Simulation summary

[GGA-PBEsol] CrMn2Se3 (C2/m, No. 12): average distance from the Se site to its 6 nearest neighbors = 2.573 angstrom
[GGA-PBE] Ge4Se7Sn3 (C2/m, No. 12): average distance from the Se site to its 6 nearest neighbors = 2.918 angstrom